DFT results

crystal & space group & case & functional & remark & result \\
\hline
Co2ZrP2 & P-3m1 & at 4.5 GPa & MACE-MPA-0 (machine-learned potential) & - & lowest optical-branch frequency at the BZ center (negative for an imaginary mode) 157.8 cm⁻¹ \\
YLa4Si2O12 & Cm & - & GGA-PBEsol & - & density of electronic states g(E) within roughly 0.4 eV on either side of the Fermi level 0.586 states/eV per atom; G_VRH 58.40 GPa; aggregate Young's modulus Y (VRH) 155.1 GPa; highest zone-center phonon frequency of the computed cell 684.8 cm⁻¹; Poisson's ratio (Voigt–Reuss–Hill average) 0.328; speed of sound (longitudinal, polycrystalline) 6.315 km/s \\
ZrYAs2 & R-3m & - & GGA-PBEsol & - & lowest optical-branch frequency at the BZ center (negative for an imaginary mode) 138.7 cm⁻¹ \\
Rh2HgO4 & Fd-3m & - & GGA-PBEsol & - & elastic tensor component C44 43.35 GPa; Poisson's ratio (Voigt–Reuss–Hill average) 0.403; speed of sound (longitudinal, polycrystalline) 4.970 km/s; transverse acoustic velocity vT in polycrystalline form 2.000 km/s; Debye temperature derived from elastic moduli 292.1 K \\
TlKCs2F4 & Cm & - & r2SCAN+D3(BJ)-ATM & - & formation enthalpy -2.63 eV atom⁻¹ \\
ordered In2As0.5P0.5Bi & I-4 & - & rev-vdW-DF2 & - & volume 32.9 Å3/atom \\
KCa2TaO5 & Immm & - & MACE-MPA-0 (machine-learned potential) & - & volume 14.8 Å3/atom \\
InHf2N & P63/mmc & - & PET-MAD-S 1.6 (machine-learned potential) & - & bulk modulus B0 126 GPa \\
AgLuS2 & C2 & - & GGA-PBEsol & - & formation enthalpy -1.32 eV atom⁻¹ \\
Pd4TaMg3 & P4/mmm & - & r²SCAN & - & volume 15.7 Å3/atom \\
CuPd2Sc & P4/mmm & - & r²SCAN & - & Debye temperature derived from elastic moduli 349.6 K \\
Cd3Zr & P4/mmm & - & GGA-PBEsol & - & phonon-limited in-plane resistivity ρab at 300 K 9.906 uOhm cm; c-axis ρe-ph at 300 K 18.30 uOhm cm; electron-phonon interaction constant lambda 0.271; electron mean free path (EMFP) at 300 K 11.93 nm \\
AuPd2V & P4/mmm & +1.5% uniaxial strain along [100] & DFT-LDA & - & density of electronic states g(E) within roughly 0.2 eV on either side of the Fermi level 0.879 states/eV per atom; average vF 4.101 10⁵ m/s \\
Zn2ScY & P4/mmm & - & GGA-PBEsol & without LO-TO splitting & highest Γ-point phonon frequency 194 cm⁻¹ \\
CuLaO2 & R-3m & - & HSE & - & theoretical band gap Eg 3.21 eV \\
MgCdSn2Bi4 & I-4 & - & DFT-LDA & - & formation enthalpy 0.05 eV atom⁻¹ \\
2H-vanadium ditelluride & - & - & DFT-LDA & - & magnetization M 0.25 μB per atom \\
GaAsS3Se & P1 & - & SevenNet-l3i5 (machine-learned potential) & without LO-TO splitting & highest Γ-point phonon frequency 372 cm⁻¹ \\
thallium hexafluoroantimonate & R-3 & - & HSE & - & lowest optical-branch frequency at the BZ center (negative for an imaginary mode) 28.92 cm⁻¹ \\
AuCa3N & Pm-3m & -2.4% uniaxial strain along [001] & PET-MAD-S 1.6 (machine-learned potential) & without LO-TO splitting & highest Γ-point phonon frequency 407 cm⁻¹ \\
magnesium orthogermanate & Fd-3m & +1.5% uniaxial strain along [001] & HISS & - & lowest optical-branch frequency at the BZ center (negative for an imaginary mode) 213.0 cm⁻¹ \\
Na4H4TeSSe2 & Cm & - & r²SCAN & - & lowest optical-branch frequency at the BZ center (negative for an imaginary mode) 46.56 cm⁻¹; average high-frequency dielectric constant 3.562; long-wavelength index of refraction (isotropic average) 1.887 \\
ZnPb3SeTe3 & Pm & - & r²SCAN & - & mass density 6.740 g/cm3; mean nearest-neighbour distance 2.754 Å; cell length a 7.072 Å; lattice parameter b 4.474 Å; unit-cell edge length c 8.945 Å; β (conventional cell) 90.25 deg \\
PtCuPd4Fe2 & Cmmm & at 4 GPa & r²SCAN & - & density of electronic states g(E) within roughly 0.2 eV on either side of the Fermi level 0.500 states/eV per atom; near-EF spin polarization -37.34 %; maximum spin magnetic moment on a single atom 3.521 Bohr magnetons \\
Cd2MgSTe2 & I-4m2 & - & GGA-PBEsol & - & average electron effective mass 0.12 m0 \\
ordered PdNi2Zn0.5Cd2.5 & I4/mmm & - & HSE & - & theoretical band gap Eg 0.00 eV \\
MnZr3O & Pm-3m & -1% uniaxial strain along [110] & GGA-PBEsol & - & density of electronic states g(E) within roughly 0.2 eV on either side of the Fermi level 0.853 states/eV per atom; near-EF spin polarization -17.51 %; maximum spin magnetic moment on a single atom 3.379 Bohr magnetons; ΔE vs. the undeformed cell 0.827 meV per atom; σ_uniaxial (tensile > 0) -1.526 GPa \\
ordered Mg0.25Zn0.75S0.5Te0.5 & C2 & +1.6% uniaxial strain along [100] & GGA-PBEsol & without LO-TO splitting & highest Γ-point phonon frequency 348 cm⁻¹ \\
Al2NiRu2Ti & Cmmm & - & HSE & - & lowest optical-branch frequency at the BZ center (negative for an imaginary mode) 174.9 cm⁻¹ \\
GaInAlBAs4 & Pm & - & HSE & - & theoretical min. direct gap 1.018 eV \\
CaZn3SeTe3 & R3m & -1.6% biaxial strain in the (0001) plane & GGA-PBEsol & - & ΔE vs. the undeformed cell 4.010 meV per atom; average in-plane stress (tensile positive) -1.389 GPa \\
Na2RbP & Fm-3m & - & MACE-MPA-0+D3(BJ) (machine-learned potential) & - & speed of sound (longitudinal, polycrystalline) 4.355 km/s; transverse acoustic velocity vT in polycrystalline form 2.421 km/s; Debye temperature derived from elastic moduli 280.6 K \\